According to rev-vdW-DF2, a free-standing 2D crystal of ordered In<sub>0.5</sub>Ga<sub>0.5</sub>Se (+1.5% biaxial strain in its plane) has an electron effective mass m* of 0.15 m_0.
At the GFN1-xTB (tight binding) level, a sheet of W3S4Se2 (+2.4% biaxial strain in its plane) shows an electron effective mass m* of 0.38 m_0.
According to PBE+SOC, HgSO<sub>4</sub> (F-43m, #216) has an electron effective mass m* of 0.48 m_0.
At the GGA-PBE level, Pb2ZrTiO6 (P4/mmm) (remark: doubtful) shows an electron effective mass m* of 0.75 m_0.